Calculated properties

aqueous-phase, H2PO4⁻-mediated Si–N hydrolysis of the SiN_x cluster model Si(NH2)3-N(SiH3)2, plus 3 explicit H2O, etchant conc. 1 M, proceeding associatively
functional: LC-ωPBE-D3(BJ)/SMD//B3LYP-D4
remark: this method missed its lab check; the change with temperature is unreliable; another of the molecules may react from a side branch more easily; a lower path may exist; ωB97M-V's Si-N barriers are far below those from measured etch rates
log10(k_Eyring/s⁻¹) per bond at 80 °C with 1 mol/L etchant: 4.6
log10(k_Eyring/s⁻¹) per bond at 160 °C with 1 mol/L etchant: 4.4

polar orthorhombic (Pca21) ZrO2 with Tb on 12.5% of the cation sites and compensating vacancies on 3.12% of the O sites, stress-free, one quasi-random Zr28Tb4O62 cell
functional: r2SCAN meta-GGA
remark: a more distorted form of the stress-free polar phase is lower
mean static k value at fixed strain: 26.7
εa at fixed strain (static, long axis): 21.3
ε22(0), electronic plus ionic, at fixed strain: 26.7
static relative permittivity εr along the polar c-axis at constant strain: 32.0

reaction Al(dmap)(CH3)2* → Al(dmap)(CH3)* + CH3* on Al/Cu-terminated η2-CuAl(001) (axes b < c < a), dmap: 1-dimethylamino-2-propoxide
functional: harmonic transition-state theory on optB88-vdW//rev-vdW-DF2
remark: the same calculation in rev-vdW-DF2 missed its lab check on barriers
log10 k_fwd (s⁻¹) at 200 °C: 9.2
log10 k_fwd (s⁻¹) at 300 °C: 9.8
log10 k_fwd (s⁻¹) at 400 °C: 10.3
base-10 logarithm of the per-site reverse rate constant in s⁻¹ at 300 °C and unit coverages: 5.7
log10 of the probability of reaction per surface impingement from the gas at 300 °C: 0.0

CoAl (space group Pm-3m), Al randomly substituted for Co, 12% of Co sites or 6.1 defects per 100 total sites, initial magnetic moments parallel
functional: r²SCAN on PBEsol geometries
remark: this functional tends to overestimate metals' moments
density of states at the Fermi level: 0.34 states/(eV atom)

CH3CH(CH3)OH adsorbed on the Rh(111) surface with 1.9 preadsorbed EtCp ligands per nm², periodic surface cell of 1.57 square nanometres
functional: optB88-vdW//rev-vdW-DF2
remark: the same calculation in rev-vdW-DF2 missed its lab check on clean surfaces
binding energy to the surface (negative if bound): -0.83 eV

InP (space group F-43m), ordered Al-for-In substitution (1 per 8 In sites), neutral In7AlP8 supercell, space group F-43m, uniaxial tension along [111], all other stress components relaxed
functional: r2SCAN meta-GGA
volumetric strain at a tensile strain of 1%: 0.6 %
volumetric strain at a tensile strain of 2.5%: 1.4 %
volumetric strain at a tensile strain of 5%: 2.9 %
volumetric strain at a tensile strain of 7.5%: 4.5 %
volumetric strain at a tensile strain of 10%: 6.3 %
volumetric strain at a tensile strain of 12.5%: 8.3 %

silanol-terminated SiO2 (α-cristobalite, (101) face) with 4.9 single ≡Si–OH sites per nm², C atom (in C12H15HfO; bonded to H, 2 C and Hf; one of 8 alike) of the adsorbed product of the step O-Hf(MeCp)2(OMe)* + H2O + H2O → O-Hf(MeCp)2(OH)* + MeOH + H2O (earlier: Hf(MeCp)2Me(OMe) binds at O-H and loses Me as CH4), coverage 0.61 × 10¹⁴ cm⁻²
functional: HSE06 ΔSCF on r²SCAN+rVV10 geometries
remark: not checked against measurements; the product may have lower forms
core-level C 1s binding-energy shift (relative to C bonded to H, 2 C and Hf in gaseous Hf(MeCp)2Me(OMe), a mean over 4 such atoms): 0.48 eV

cubic ZnSe, Li-Li pair (Li_Zn–Li_Zn), charge 0, Cs symmetry, local vibrational mode: the 2nd highest of 4
functional: r2SCAN meta-GGA
harmonic vibrational wavenumber: 426 cm-1
harmonic vibrational frequency (64-site supercell, single k-point): 422 cm-1
harmonic frequency with both of the defect's Li atoms as ⁶Li instead of ⁷Li: 458 cm-1